DFT results

[r2SCAN meta-GGA] AlZr6Te2 in #189: nearest neighbours (Zr–Al) = 2.72 Å, nearest neighbours (Zr–Te) = 2.93 Å
[r2SCAN + spin-orbit coupling] Mo2Ba4Na2O11 in #38: valence spin splitting = 0.00 meV, valence spin splitting coefficient α = 0.05 eV Å, conduction spin splitting = 5 meV, conduction spin splitting coefficient α = 0.08 eV Å
[r2SCAN meta-GGA] CaRbCs2F6 in #225: nearest neighbours (Ca–F) = 2.20 Å, nearest neighbours (Rb–F) = 2.59 Å, nearest neighbours (Cs–F) = 3.40 Å
[r2SCAN+rVV10] GeNb4Te4 in #55: band centre from the Fermi level (filled shells, Te 5s) = -11.15 eV, electrons per atom (filled shells, Te 5p) = 4.2, band centre from the Fermi level (filled shells, Te 5p) = -2.71 eV
[r2SCAN meta-GGA] CdHgAgY in #216: reflectance (450 nm) = 48 %, reflectance (550 nm) = 53 %, reflectance (633 nm) = 73 %, reflectance (650 nm) = 75 %
[r2SCAN meta-GGA] ZrPtZn in Pnma: electrons per atom (filled shells, Zr 4d) = 3.2, band centre from the Fermi level (filled shells, Zr 4d) = -2.63 eV, electrons per atom (filled shells, Pt 5d) = 9.0, band centre from the Fermi level (filled shells, Pt 5d) = -4.09 eV, electrons per atom (filled shells, Zn 3d) = 9.9, band centre from the Fermi level (filled shells, Zn 3d) = -7.45 eV
[r2SCAN meta-GGA] NiCo2Pa in #123: mean interband ε2 from 800 to 2500 nm = 17
[r2SCAN+rVV10] RbBSe3 in #14: distance to the next valence band = 0.17 eV
[r2SCAN+U] IrMnAgCl6 in #163: calculated band gap = 2.14 eV
[r2SCAN+rVV10 shifted to the HSE06 gap] Sn2CdBr6 in #166: onset of direct absorption at 1 per μm = 2.90 eV, calculated onset above band gap = 0.12 eV, onset of direct absorption at 10 per μm = 3.57 eV, direct absorption at 589 nm = 0.00 per μm, efficiency of an ideal solar cell 0.5 μm thick by direct absorption = 5.3 %
[r2SCAN meta-GGA] PtTi3O in #140: width of hyperbolic range = 0.00 eV, mean interband ε2 from 800 to 2500 nm = 38
[r2SCAN meta-GGA] Ga4Pd2RhLa in #166: colour CIELAB (L*) = 76, colour CIELAB (a*) = 0.00, colour CIELAB (b*) = 5, colour CIELAB (C*) = 5
[r2SCAN meta-GGA] Zn8AgMg3 in #160: volume = 15.7 Å³ per atom
[r2SCAN meta-GGA] Ru3CrTa4 in #123: mean Bader charge (Ta) = 0.98 e, mean Bader charge (Cr) = -0.22 e, mean Bader charge (Ru) = -1.23 e
[r2SCAN meta-GGA] Th7Ru3 in P63mc: interband ε2 (0.5 eV) = 152, interband ε2 (0.75 eV) = 99, interband ε2 (1 eV) = 72, interband ε2 (1.25 eV) = 54, interband ε2 (1.5 eV) = 42, interband ε2 (2 eV) = 27
[HSE06 hybrid DFT] Cd2ScNbO6 in P21/c: calculated least direct gap = 4.26 eV, calculated band gap with spin-orbit coupling = 4.26 eV
[r2SCAN meta-GGA] V2MnRu in Fm-3m: formation energy = -0.25 eV per atom
[r2SCAN meta-GGA] V3Te4 in #12: absorption of a small sphere in water (400 to 700 nm) = 10 μm²/μm³, absorption of a small sphere in water (700 to 1350 nm) = 5.6 μm²/μm³
[r2SCAN meta-GGA] Pt2Ag3LiO6 in #12: mean Bader charge (Li) = 0.90 e, mean Bader charge (Ag) = 0.53 e, mean Bader charge (Pt) = 1.61 e, mean Bader charge (O) = -0.95 e
[r2SCAN+rVV10] C12H6N2S4 in P21/c: mean electron effective mass = 7.90 electron masses
[r2SCAN meta-GGA] Hf2ScB6 in #191: electrons per atom (filled shells, Sc 3d) = 1.9, band centre from the Fermi level (filled shells, Sc 3d) = -2.78 eV, electrons per atom (filled shells, Hf 5d) = 3.0, band centre from the Fermi level (filled shells, Hf 5d) = -3.48 eV, electrons per atom (filled shells, B 2p) = 2.5, band centre from the Fermi level (filled shells, B 2p) = -4.29 eV
[r2SCAN meta-GGA] V4MnRu5 in P4/mmm: reflectance (450 nm) = 64 %, reflectance (550 nm) = 63 %, reflectance (633 nm) = 61 %, reflectance (650 nm) = 61 %
[r2SCAN meta-GGA] AlCaBa2Ge2 in #72: states at the Fermi level per eV per atom of its element (Ba 5d) = 0.82, states at the Fermi level per eV per atom of its element (Ca 3d) = 0.30, states at the Fermi level per eV per atom of its element (Al 3p) = 0.15, states at the Fermi level per eV per atom of its element (Ge 4s) = 0.016, states at the Fermi level per eV per atom of its element (Ge 4p) = 0.10
[r2SCAN+rVV10] RbSbSeS in #2: mean Bader charge (Rb) = 0.81 e, mean Bader charge (Sb) = 1.06 e, mean Bader charge (Se) = -0.87 e, mean Bader charge (S) = -1.00 e